HSE06 + spin-orbit coupling predicts that Si/Si0.6875Ge0.25Sn0.0625 on Si0.75Ge0.25(001) has a conduction band lineup (Si0.6875Ge0.25Sn0.0625 measured from Si) of 0.219 eV, a valence band lineup (Si measured from Si0.6875Ge0.25Sn0.0625) of -0.362 eV, a theoretical band gap Eg of Si of 0.961 eV and a theoretical band gap Eg of Si0.6875Ge0.25Sn0.0625 of 0.819 eV.

r²SCAN+rVV10 gives Pm-3m YAg(110) with a P-3m1 TiSe2(0001) overlayer an interface separation energy of 1.94 J m-2, a minimum distance across the interface d_min of 2.70 Å and a work function of TiSe2 minus that of YAg of 2.12 eV.

HSE06 + spin-orbit coupling gives the InAs0.875Sb0.125/AlSb heterojunction, coherently strained to (110)-oriented InAs0.875Sb0.125 a conduction band lineup (AlSb measured from InAs0.875Sb0.125) of 1.44 eV, a valence band lineup (InAs0.875Sb0.125 measured from AlSb) of -0.0694 eV, a theoretical band gap Eg of InAs0.875Sb0.125 of 0.129 eV and a theoretical band gap Eg of AlSb of 1.50 eV.

r²SCAN+rVV10 with HSE06 band edges gives the Pm-3m HoRh(110)/P42/mnm ZnF2(110) interface (remark: this method failed a lab check: a barrier's change between two metals on one substrate; 4f levels left out) an Ec − EF at the interface of 0.928 eV and an EF − Ev at the interface of 5.23 eV.

r²SCAN+rVV10 predicts that C2/m SrBi2O4(100) on F-43m AlP(110) has an interface separation energy of 0.614 J m-2, a minimum distance across the interface d_min of 1.80 Å and a dipole-induced potential shift at the interface of -2.20 eV.

r²SCAN+rVV10 with HSE06 band edges predicts that the P63/mmc Nb2AlC(0001)/P63mc GaN(11-20) interface, fit 4 (remark: this method failed a lab check: a barrier's change between two metals on one substrate) has an Ec − EF at the interface of 0.770 eV and an EF − Ev at the interface of 2.43 eV.

r²SCAN+rVV10 gives P213 OsSi(110) with a F-43m SiGe(110) overlayer an interface separation energy of 2.74 J m-2, a minimum distance across the interface d_min of 2.27 Å and a dipole-induced potential shift at the interface of -0.643 eV.

r²SCAN+rVV10 with HSE06 band edges gives Fm-3m VH2(111) on P63mc AlN(0001)A, fit 3 (remark: this method failed a lab check: a barrier's change between two metals on one substrate) an Ec − EF at the interface of 2.16 eV and an EF − Ev at the interface of 3.48 eV.

r²SCAN+rVV10 gives rock-salt neptunium monotelluride a crystallographic density Dx of 9.82 g/cm³, an energy above the convex hull of competing phases of -60 meV/atom, a cohesive energy Ec of 4.96 eV atom⁻¹ and a total DOS at the Fermi energy of 0.80 per eV per atom.

r²SCAN+rVV10 gives F-43m ZnSe(110) with an I-42d CuInSe2(110) overlayer an interface separation energy of 1.06 J m-2, a minimum distance across the interface d_min of 2.38 Å and a dipole-induced potential shift at the interface of 0.0345 eV.

r²SCAN+rVV10 predicts that Pnma YAlO3(001) with a Fm-3m CaF2(110) overlayer has an interface separation energy of 1.44 J m-2, a minimum distance across the interface d_min of 2.24 Å and a dipole-induced potential shift at the interface of -2.81 eV.

r²SCAN+rVV10 with HSE06 band edges gives I41/a CaZnF4(112) on P41212 TeO2(110) a valence band lineup (CaZnF4 measured from TeO2) of -2.77 eV and a conduction band lineup (CaZnF4 measured from TeO2) of 0.926 eV.